{"formula": "Ba2NiBiO6", "sg": "I4/mmm, No. 139", "xc": "vdW-DF2", "remark": "doubtful", "density of states N(E) averaged over approximately E_F ± 0.4 eV [states/eV per atom]": 0.492}
{"formula": "Ta3Nb4CN6", "sg": "I4mm, No. 107", "case": "O replacing N (site 3 of 6), 16.7% O-doped", "xc": "r2SCAN meta-GGA", "density of states N(E) averaged over approximately E_F ± 0.4 eV [states/eV per atom]": 0.404}
{"formula": "La4Zn4Si3Ge", "sg": "Imm2, No. 44", "xc": "r2SCAN meta-GGA", "density of states N(E) averaged over approximately E_F ± 0.4 eV [states/eV per atom]": 0.558, "shear modulus (VRH average) [GPa]": 61.28, "polycrystalline Young's modulus (Hill) [GPa]": 146.6, "mixing energy relative to LaZnSi and LaZnGe in the P63/mmc structure [meV per atom]": -0.221, "ν (Hill average)": 0.196, "longitudinal sound speed in the polycrystalline material [km/s]": 5.222}
{"formula": "Ru4Rh5", "sg": "I4/mmm, No. 139", "case": "neutral Rh vacancy (next to 6 Rh and 6 Ru), periodic cell with 27 atoms", "xc": "r2SCAN meta-GGA", "density of states N(E) averaged over approximately E_F ± 0.4 eV [states/eV per atom]": 1.051}
{"formula": "InBi2Te4", "sg": "R-3m, No. 166", "case": "neutral native Bi interstitial, periodic cell with 28 atoms", "xc": "rVV10", "density of states N(E) averaged over approximately E_F ± 0.4 eV [states/eV per atom]": 0.282}
{"formula": "Au2InSn3", "sg": "P-6m2, No. 187", "case": "Hg replacing Au (next to 1 Au, 1 In and 6 Sn), substituted fraction x = 1/12", "xc": "HSE06 hybrid DFT", "density of states N(E) averaged over approximately E_F ± 0.4 eV [states/eV per atom]": 0.392}
{"formula": "Fe3Co4Pt", "sg": "I4/mmm, No. 139", "xc": "GGA-PBEsol", "density of states N(E) averaged over approximately E_F ± 0.4 eV [states/eV per atom]": 0.837, "spin polarization around the Fermi energy [%]": -47.82, "largest local magnetic moment (spin contribution) [μ_B]": 2.865}
{"formula": "Pd5Si", "sg": "Cmcm, No. 63", "xc": "r2SCAN+D3(BJ)", "density of states N(E) averaged over approximately E_F ± 0.4 eV [states/eV per atom]": 0.635}
{"formula": "MgZr2As2", "sg": "P4/mbm, No. 127", "xc": "HSE06 hybrid DFT", "density of states N(E) averaged over approximately E_F ± 0.4 eV [states/eV per atom]": 0.309}
{"formula": "La3Ag5Zn6", "sg": "C2/m", "case": "neutral La vacancy (18-fold site), 28-atom cell", "xc": "r2SCAN+D4", "density of states N(E) averaged over approximately E_F ± 0.4 eV [states/eV per atom]": 0.523}
{"formula": "Nb3Mn8Si", "sg": "P3m1, No. 156", "xc": "r2SCAN meta-GGA", "remark": "doubtful", "density of states N(E) averaged over approximately E_F ± 0.4 eV [states/eV per atom]": 0.916, "spin polarization around the Fermi energy [%]": -9.52, "largest local magnetic moment (spin contribution) [μ_B]": 2.723}
{"formula": "Mg3PtPd2Zn3", "sg": "P-62m, No. 189", "case": "Cd replacing Zn, substituted fraction x = 1/9", "xc": "HSE06 hybrid DFT", "density of states N(E) averaged over approximately E_F ± 0.4 eV [states/eV per atom]": 0.289}
{"formula": "Ti2Ni3Si4", "sg": "P-3m1, No. 164", "case": "Zr replacing Ti, substituted fraction x = 1/8", "xc": "MS0", "density of states N(E) averaged over approximately E_F ± 0.4 eV [states/eV per atom]": 0.416}
{"formula": "In2CuMnS4", "sg": "I-42m", "case": "Zn substituting for In, 1 in 8", "xc": "r2SCAN+rVV10", "remark": "doubtful: the cells may differ in a second way, such as a distortion that only some of them made, so their differences needn't come from the stated change", "density of states N(E) averaged over approximately E_F ± 0.4 eV [states/eV per atom]": 0.220, "spin polarization around the Fermi energy [%]": -33.11, "total spin moment m_s of the cell [μ_B]": 19.34}
{"formula": "La6Ge2Te3S", "sg": "P-1, No. 2", "xc": "r2SCAN+SOC", "density of states N(E) averaged over approximately E_F ± 0.4 eV [states/eV per atom]": 0.375}
{"formula": "TaSn2SSe5", "sg": "Cm, No. 8", "case": "neutral F interstitial, periodic cell with 27 atoms", "xc": "r2SCAN+D3(BJ)", "density of states N(E) averaged over approximately E_F ± 0.4 eV [states/eV per atom]": 0.235}
{"formula": "HfZr4Se7Te3", "sg": "P3m1, No. 156", "case": "neutral Zr vacancy (site 4 of 4), periodic cell with 45 atoms", "xc": "HSE06+D3(BJ)", "density of states N(E) averaged over approximately E_F ± 0.4 eV [states/eV per atom]": 0.248}
{"formula": "CaY2In9", "sg": "P4/mmm, No. 123", "xc": "DFT-LDA", "density of states N(E) averaged over approximately E_F ± 0.4 eV [states/eV per atom]": 0.474}
{"formula": "CrCo2Zn2", "sg": "I4/mmm, No. 139", "xc": "BEEF-vdW", "density of states N(E) averaged over approximately E_F ± 0.4 eV [states/eV per atom]": 0.822}
{"formula": "EuMgBi2", "sg": "Fmmm, No. 69", "xc": "r2SCAN meta-GGA", "density of states N(E) averaged over approximately E_F ± 0.4 eV [states/eV per atom]": 1.928, "spin polarization around the Fermi energy [%]": 92.65, "largest local magnetic moment (spin contribution) [μ_B]": 6.930}
{"formula": "La8Pd2Se2S3O", "sg": "C2/m, No. 12", "xc": "GGA-PBEsol", "density of states N(E) averaged over approximately E_F ± 0.4 eV [states/eV per atom]": 0.597, "mixing energy relative to La4PdSeS2 and La4PdSeO2 in the P2/m structure [meV per atom]": 26.05}
{"formula": "Ti2Ni2Sn", "sg": "P42/mnm", "xc": "r2SCAN meta-GGA", "density of states N(E) averaged over approximately E_F ± 0.4 eV [states/eV per atom]": 0.534}
{"formula": "Ti2Sn3Se10", "sg": "C2/m, No. 12", "xc": "r2SCAN+D3(BJ)", "density of states N(E) averaged over approximately E_F ± 0.4 eV [states/eV per atom]": 0.242}
{"formula": "PtIn2", "sg": "Fm-3m", "case": "Ta substituting for In, 6.25% Ta", "xc": "GGA-PBEsol", "remark": "doubtful: the k-mesh, or the interpolation on it, may be too coarse", "density of states N(E) averaged over approximately E_F ± 0.4 eV [states/eV per atom]": 0.477}
{"formula": "SrRh2B2N", "sg": "I4/mmm", "case": "neutral B-on-N antisite, 30-atom cell", "xc": "DFT-LDA", "density of states N(E) averaged over approximately E_F ± 0.4 eV [states/eV per atom]": 0.339}
{"formula": "HfPdZn4", "sg": "P4/mmm, No. 123", "xc": "r2SCAN meta-GGA", "density of states N(E) averaged over approximately E_F ± 0.4 eV [states/eV per atom]": 0.433}
{"formula": "Y2PtNi3Si4", "sg": "P-4m2, No. 115", "case": "neutral Pt antisite on the Si site (site 1 of 3), periodic cell with 30 atoms", "xc": "HISS", "density of states N(E) averaged over approximately E_F ± 0.4 eV [states/eV per atom]": 0.396}
{"formula": "Li3BaTa4O12", "sg": "Im-3, No. 204", "case": "neutral O vacancy, periodic cell with 40 atoms", "xc": "GGA-PBEsol", "density of states N(E) averaged over approximately E_F ± 0.4 eV [states/eV per atom]": 0.177}
{"formula": "Sr2Ir4InSb3", "sg": "C222", "case": "Ga substituting for Sb (4-fold site), 1 in 9", "xc": "r2SCAN meta-GGA", "density of states N(E) averaged over approximately E_F ± 0.4 eV [states/eV per atom]": 0.526}
{"formula": "YRu2Zn2C", "sg": "P4/mmm, No. 123", "xc": "r2SCAN meta-GGA", "density of states N(E) averaged over approximately E_F ± 0.4 eV [states/eV per atom]": 0.447}
{"formula": "Co7Pd4Ni5", "sg": "Pmm2, No. 25", "xc": "WC", "density of states N(E) averaged over approximately E_F ± 0.4 eV [states/eV per atom]": 1.176, "spin polarization around the Fermi energy [%]": -69.60, "largest local magnetic moment (spin contribution) [μ_B]": 1.887}
{"formula": "ordered HfSe1.75Te0.25", "sg": "P3m1, No. 156", "case": "Cl replacing Se (site 4 of 7), substituted fraction x = 1/21", "xc": "rev-vdW-DF2", "density of states N(E) averaged over approximately E_F ± 0.4 eV [states/eV per atom]": 0.256}